Calculated properties

monoclinic ordered OsTe₁.₅Se₀.₅ in P2₁ by r2SCAN+rVV10 → density 11.11 g/cm³, energy above competing phases 37 meV/atom, cohesive energy 4.72 eV/atom
orthorhombic Ca₅Ag₂Sn₄ in Pbam by r²SCAN → density 4.97 g/cm³, energy above competing phases 56 meV/atom, cohesive energy 3.25 eV/atom, states at Fermi level 0.30 per eV per atom
cubic GeSb₄S₈ in F4̄3m by r²SCAN → density 3.93 g/cm³, cohesive energy 3.18 eV/atom
hexagonal LiReN₂ in P6₃/mmc by r²SCAN → density 10.03 g/cm³, energy above competing phases -239 meV/atom, cohesive energy 5.30 eV/atom
orthorhombic ordered Mg₀.₂₅Zn₀.₇₅O in Pmn2₁ by r²SCAN → density 5.00 g/cm³, energy above competing phases 24 meV/atom, cohesive energy 4.13 eV/atom
orthorhombic YNiAl₄ in Cmcm by r²SCAN → density 4.15 g/cm³, energy above competing phases -3 meV/atom, cohesive energy 4.44 eV/atom, states at Fermi level 0.32 per eV per atom
Cu2CdGeSe2S2 in C2 by r²SCAN → density 5.19 g/cm³, energy above competing phases 12 meV/atom, cohesive energy 3.43 eV/atom
triclinic NiFe₃O₆ in P1 by r2SCAN+U → density 5.39 g/cm³, energy above competing phases 70 meV/atom
cubic YZrAs₂ in Fd3̄m by r²SCAN → density 6.16 g/cm³, energy above competing phases 26 meV/atom, cohesive energy 5.44 eV/atom, states at Fermi level 0.41 per eV per atom
monoclinic Ta₈Au₄N₃ in P2/m by r²SCAN → density 16.61 g/cm³, energy above competing phases 66 meV/atom, cohesive energy 6.66 eV/atom, states at Fermi level 0.46 per eV per atom
tetragonal CsGaSb₄Si₂Se₁₂ in I4̄2d by r2SCAN+rVV10 → density 4.19 g/cm³, energy above competing phases 58 meV/atom, cohesive energy 3.32 eV/atom
orthorhombic TcBr₃ in Pmmn, treated as non-magnetic by r2SCAN+rVV10 → density 5.32 g/cm³, cohesive energy 3.22 eV/atom, states at Fermi level 1.261 per eV per atom
orthorhombic CsRhPd₃Te₂ in Amm2 by r²SCAN → density 7.74 g/cm³, energy above competing phases 95 meV/atom, cohesive energy 3.69 eV/atom, states at Fermi level 0.60 per eV per atom
MnIr2Pd in P4/nmm by r²SCAN → density 15.86 g/cm³, energy above competing phases 57 meV/atom, cohesive energy 5.62 eV/atom, states at Fermi level 0.69 per eV per atom
orthorhombic Sr₃CdB₈S₁₆ in P222 by r²SCAN → density 3.05 g/cm³, cohesive energy 4.63 eV/atom
hexagonal NaY₇C₄ in P6̄m2 by r²SCAN → density 4.08 g/cm³, energy above competing phases 54 meV/atom, cohesive energy 5.37 eV/atom, states at Fermi level 0.32 per eV per atom
tetragonal Ti₆MnCu₄Cd₂ in I4/mmm by r²SCAN → density 6.93 g/cm³, states at Fermi level 0.52 per eV per atom
Mg63Zn8GeN48 in Cm by r²SCAN → density 3.11 g/cm³, energy above competing phases 79 meV/atom, cohesive energy 3.70 eV/atom
tetragonal BiMgTaO₆ in P4̄2₁m by r²SCAN → density 7.79 g/cm³, energy above competing phases 46 meV/atom, cohesive energy 5.46 eV/atom
Zr3Ir2C2 in R-3m by r²SCAN → density 10.76 g/cm³, energy above competing phases 366 meV/atom, cohesive energy 7.23 eV/atom, states at Fermi level 0.55 per eV per atom
monoclinic Rb₂Sb₄O₁₁ in C2/m by r²SCAN → density 5.15 g/cm³, energy above competing phases -17 meV/atom, cohesive energy 4.21 eV/atom
triclinic CuTaS₃ in P1̄ by r²SCAN → density 5.88 g/cm³, energy above competing phases 53 meV/atom, cohesive energy 5.01 eV/atom
tetragonal HfPt₃Ag₂ in P4mm by r²SCAN → density 16.45 g/cm³, energy above competing phases 105 meV/atom, cohesive energy 5.52 eV/atom, states at Fermi level 0.13 per eV per atom
IrPd4In5 in Cmmm by r²SCAN → density 11.45 g/cm³, cohesive energy 4.03 eV/atom, states at Fermi level 0.35 per eV per atom
hexagonal Sr₂CaSbBO₃ in P6₃/m by r²SCAN → density 4.06 g/cm³, energy above competing phases 17 meV/atom, cohesive energy 5.44 eV/atom
KNaBiS2 in P-1 by r2SCAN+rVV10 → density 3.89 g/cm³, energy above competing phases 97 meV/atom, cohesive energy 3.08 eV/atom
cubic Si₃As₄O₁₂ in I4̄3d by r²SCAN → density 3.52 g/cm³, energy above competing phases 43 meV/atom, cohesive energy 5.19 eV/atom
RhPd2As6 in P21/c by r²SCAN → density 7.69 g/cm³, energy above competing phases 14 meV/atom, cohesive energy 3.83 eV/atom, states at Fermi level 0.17 per eV per atom
Mn4NiBiTe in Ima2 by r²SCAN → density 7.49 g/cm³, cohesive energy 3.33 eV/atom, states at Fermi level 0.203 per eV per atom
cubic Na₃Al₂V₃O₁₂ in Ia3̄d by r²SCAN → density 3.51 g/cm³, energy above competing phases -16 meV/atom, cohesive energy 5.64 eV/atom
ZnAlSbTe in Cc by r2SCAN+rVV10 → density 4.94 g/cm³, energy above competing phases 38 meV/atom, cohesive energy 3.03 eV/atom
OsSiS in P21/c by r2SCAN+rVV10 → density 9.11 g/cm³, energy above competing phases 146 meV/atom, cohesive energy 5.86 eV/atom